formula & symmetry & case & functional & remark & result \\
\hline
monoclinic (P21/c) HfO2 with N on 3.12% of the anion sites and compensating vacancies on 1.56% of the O sites & - & clamped to the polar phase's (001) plane at +2% biaxial strain, in its own lowest orientation, Hf32O61N2 cell & r2SCAN+rVV10 & - & Bader charge of Hf (average) 2.71 e; Bader charge of N (average) -1.76 e; Bader charge of O (average) -1.36 e \\
neutral Ca atom interacting with a neutral Fe atom in vacuum & - & lowest electronic state found, head-on collision, vs. center-of-mass energy & scalar-relativistic Hartree-Fock & not checked against measurements & minimum approach distance at an energy of 3000 eV 0.3332 Å \\
gas-phase reaction [AlH2Et]2 → 2 AlH2Et & - & - & a collision-limit estimate on ωB97M-V//PBE0-D3(BJ) & not checked against measurements & log10 k$_∞$ (s⁻¹), upper bound, 200 °C 3.9; log10 k$_∞$ (s⁻¹), upper bound, 300 °C 6.7; log10 k$_∞$ (s⁻¹), upper bound, 400 °C 8.7 \\
In-Ga-Zn oxide (amorphous, 1:2:1 metal atomic ratio) & - & O atom (bonded to 1 In and 2 Ga; 3.07 Å from the defect) at an O vacancy (charge 0; the missing O was bonded to 1 In and 2 Ga; nearest metals In at 1.6 Å, Ga at 1.7 Å, Ga at 2.1 Å, Ga at 3.5 Å and Ga at 3.7 Å) & r²SCAN & such values missed their lab check; a learned potential made the glass & ¹⁷O quadrupolar coupling constant C_Q 4.56 MHz; asymmetry η$_Q$ of the quadrupole coupling tensor 0.20 \\
short-circuited W(110)/Pca2_1-Hf$_{0.5}$Zr$_{0.5}$O$_2$(001)/W(110) heterostructure & - & 8 cation planes thick, ordered alloy, bcc W strained to fit the film, abrupt single-domain model, polarization counted from cubic fluorite, with 1/2 O removed and 1/2 F added for each outermost cation at its top interface & r2SCAN+rVV10 & not checked against measurements & Φ$_{Bn}$(P↑) − Φ$_{Bn}$(P↓), averaged over both interfaces 0.06 eV; up-polarity energy with respect to down polarity -0.13 J m⁻²; V$_{TE}$ at which both polarities are equally favorable in energy (first-order estimate) 0.11 V \\
Al$_3$Ti & I4/mmm, tetragonal & vacancy-assisted magnesium migration, Al sublattice, paired with V_Al, rich limits at the elemental references or the onset of spontaneous vacancy formation, other compounds not considered & optB86b-vdW on r2SCAN geometries & the same calculation in r2SCAN missed its lab check; an upper bound; diffusion in real samples may be far faster & activation energy for diffusion including vacancy formation in the titanium-rich limit 2.62 eV; activation energy for diffusion including vacancy formation in the aluminum-rich limit 3.16 eV \\
acid hydrolysis of the Si–N bond of Si(OH)$_2$-NH in the Si(OH)$_2$NH(SiH$_2$NH)$_3$ ring (silicon nitride cluster model) with H$_3$O⁺ in aqueous solution & - & 3 additional explicit H₂O, etchant at 1 mol L⁻¹, associative reaction path & ωB97M-V/SMD//B3LYP-D4 & this method missed its lab check & relative Gibbs energy of the pre-reactive complex (25 °C, separated reactants as zero) 19.6 kJ mol⁻¹; Gibbs free energy of the first transition state (Si-O bond formation) relative to the separated reactants at 25 °C 41.1 kJ mol⁻¹; relative Gibbs energy of intermediate 1 (adduct, 25 °C, separated reactants = 0) 39.7 kJ mol⁻¹; Gibbs free energy of the second intermediate (adduct) relative to the separated reactants at 25 °C 40.4 kJ mol⁻¹; relative free energy of the product complex (PC) at 25 °C, with the sum of the isolated reactants set to zero -29.5 kJ mol⁻¹ \\
amorphous InGaZnO$_4$ with 6.9×10¹⁴ OH/cm² & - & reaction O-H* + WF6 → O-WF5* + HF (first ligand exchange), 1.16 nm² slab cell & rev-vdW-DF2//r2SCAN+rVV10 & r2SCAN+rVV10 missed its lab check on barriers; a lower path may exist; one patch of a glass that a learned potential made; other bonds change too & forward reaction barrier from the adsorbed state 0.33 eV; saddle-point energy relative to the separated reactants -1.03 eV; activation energy of the reverse reaction starting from the adsorbed products 0.44 eV; energetic span δE, max(E$_j$ − E$_i$) with state j after state i, desorption included 0.75 eV \\
gaseous ZnH(NiPr2) & - & name: (diisopropylamido)hydridozinc & binary-encounter-Bethe (BEB) theory on Hartree-Fock orbitals with an ωB97M-V threshold & not checked against measurements & 8 eV total electron ionisation (EI) cross-section 0.113 Å²; 10 eV total electron ionisation (EI) cross-section 0.541 Å²; 12 eV total electron ionisation (EI) cross-section 1.03 Å²; 15 eV total electron ionisation (EI) cross-section 2.71 Å²; 20 eV total electron ionisation (EI) cross-section 7.15 Å²; 30 eV total electron ionisation (EI) cross-section 13.8 Å² \\
amorphous SiO$_2$ with 4.1 OH per 100 Å² of surface & - & MoO2Cl2 adsorbed on a full inhibitor layer of pinacolborane (bound by HBpin + H* → BC6H12O2* + H2; 2.8 per nm²), less one molecule per cell,, lateral cell area: 1.45 nm² & r2SCAN+rVV10 & not checked against measurements; one patch of a glass that a learned potential made; the slab has a lower form & molecular adsorption energy, E(surface + molecule) − E(surface) − E(molecule) -0.64 eV \\
periclase (MgO) & - & La$_{\mathrm{Mg}}$ & DD-RSH-CAM & this charge state isn't settled & minimum La–O interatomic distance in charge state +1 2.28 Å; La displacement from the ideal lattice site, charge state +1 0.01 Å; minimum La–O interatomic distance in charge state 0 2.32 Å; La displacement from the ideal lattice site, charge state 0 0.05 Å \\
Si$_2$Ta & P6$_2$22, hexagonal & Ta-rich by 0.2 at.% & PBEsol + transition-state theory with r2SCAN vibrations & the same calculation in r2SCAN missed its lab check on diffusion in compounds; a lower path may exist & E$_a$(Si, ⊥ c, 300 °C) for net transport, non-tracer 1.64 eV; base-10 logarithm of the in-plane (basal) diffusion coefficient of Si for net transport rather than tracer motion, in cm²/s, at 100 °C -25.1; base-10 logarithm of the in-plane (basal) diffusion coefficient of Si for net transport rather than tracer motion, in cm²/s, at 300 °C -17.4; base-10 logarithm of the in-plane (basal) diffusion coefficient of Si for net transport rather than tracer motion, in cm²/s, at 400 °C -15.2 \\
Nb(110) + 3.3 F nm⁻² (terrace) & - & etch step *NbF3 + *F → NbF4(g) (the Nb is an adatom, and takes F from the terrace), lateral cell area of 1.23 nm² & r2SCAN+rVV10 & not checked against measurements; the initial surface has a lower form & reaction energy, final state the adsorbed product in its most stable form found -0.06 eV \\
diamond cubic Si & Fd-3m & interstitial Nb, charge +2, spin 3/2, about Td symmetry, nucleus: Si with 4 Si at 2.35 to 2.36 Å, 5.96 Å from the atom with the most spin, mean of 12 alike & r2SCAN on HSE06 geometries & sensitive to the k-mesh & N↑ − N↓ in the atom's Voronoi cell 0.010 electrons \\
beta-Ga$_2$O$_3$ & - & vacancy-mediated silicon diffusion on the gallium sublattice, path: the lowest for long-range travel within one plane, charge -2 & r²SCAN & depends on the cell's size; a rival form or path lies close; not checked against measurements & E$_m$(ΔV/V$_0$ = -1.5%, hydrostatic strain) 3.186 eV; E$_m$(ΔV/V$_0$ = +1.5%, hydrostatic strain) 3.071 eV; activation energy for migration under -2% biaxial strain in the (001) plane 3.442 eV; activation energy for migration under +2% biaxial strain in the (001) plane 2.896 eV; E$_m$ under [100] uniaxial stress at -1% strain 3.116 eV; E$_m$ under [100] uniaxial stress at +1% strain 3.155 eV \\
scission of SiClF* into SiCl* and F* on Si-terminated MnP-type RhSi(011) (cell axes ordered b < a < c) & - & - & optB88-vdW//rev-vdW-DF2 & not checked against measurements & reaction energy relative to isolated adsorbed species, without coadsorbate interactions 0.04 eV \\
gas-phase electron-impact dissociative ionization e + In(NH$_2$)$_3$ → In(NH$_2$)$_2$⁺ + NH$_2$ + 2e & - & - & r2SCAN-D4//ωB97X-D3(BJ) & not checked against measurements & thermochemical reaction threshold ΔE(0 K) 9.53 eV \\
the aqueous cleavage of the Si-O bond of Si(OCH3)2(CH2OC(O)(CH2CH2CH3))-OCH3 by OH⁻ & - & 3 further explicit waters, etchant at 1 mol/L, associative path & ωB97M-V/C-PCM//B3LYP-D4 & this method missed its lab check; the change with temperature is unreliable & log10(k$_{Eyring}$/s⁻¹) per bond at 80 °C with 1 mol/L etchant 2.0 \\
gaseous Sn(OH)3 & - & name: trihydroxotin & ωB97M-V//ωB97X-D3(BJ) & not checked against measurements & vertical IP 9.10 eV; adiabatic ionisation energy 8.07 eV; EA_v 2.20 eV; adiabatic electron affinity 3.00 eV; first VDE of the corresponding monoanion 3.58 eV \\
P at the Σ5(001) twist GB in fcc Ir & - & taking the place of iridium atoms, 1.35 solute atoms per square nanometre & PBEsol + Landauer transport & the same calculation in r2SCAN missed its lab check on pure metals' clean boundaries; may not be converged & increase in resistance-area product over the clean boundary 0.069 fΩ m²; RA 0.670 fΩ m²; 1 − T̄ (T̄ = mean electron transmission probability) 57.8 %; Landauer conductance per unit cross-sectional area 0.8625 ×10¹⁵ S/m² \\
a Si dangling bond (backed by two O and one Si) near the interface of SiO2 on Si0.75Ge0.25(110) strained to Si & - & 1.4 Å into the amorphous SiO2 from interface 1, total charge 0, reaction: Si• + NH3 → Si-NH2 + H & r2SCAN+rVV10 + transition-state theory with a kT/h prefactor & one path at one site in one model; the released atom ends up bonded, not free; an end point may not be fully relaxed; more than one step, with one saddle converged; not checked against measurements & log10 of the ZPE-corrected forward rate constant in s⁻¹ at 125 °C 10.8; log10 of the ZPE-corrected forward rate constant in s⁻¹ at 400 °C 11.9 \\
step in which adsorbed NH$_3$ and adsorbed Br react to give adsorbed NH$_2$ and adsorbed HBr on N/Ti-terminated TiN(100) & - & - & optB88-vdW//rev-vdW-DF2 & the same calculation in rev-vdW-DF2 missed its lab check; freeing the products takes more than this barrier; a lower minimum lies just before the saddle; no saddle was found on the path; a reactant or product has no intact minimum & ΔE$_{max}$ of the proposed path vs. separately adsorbed reactants 2.05 eV \\
benzaldehyde adsorbed on amorphous Si3N4 with 4.3 NH2 and 4.3 NH per nm² & - & molecularly adsorbed at 0.86 per nm² & RPBE-D3//r2SCAN+rVV10 & not checked against measurements; one small patch, and a learned potential made the glass; the surface is metastable, as it has a lower form; at best metastable, as a reacted form is lower in r2SCAN+rVV10 & E$_{slab}$+ads − E$_{slab}$ − E$_{ads}$,free -0.79 eV \\
slab model of the monoclinic HfO$_2$ (010) surface (P21/c, free-standing, 6 cation layers) & - & surface loading of 1 HCl for every 26 Å² of each face & r2SCAN+rVV10 & the same calculation in HSE06 missed its lab check; sensitive to the arrangement of H; the k-mesh can miss a band edge & ionisation energy I from bulk E$_v$ (mean of top and bottom faces) 8.36 eV \\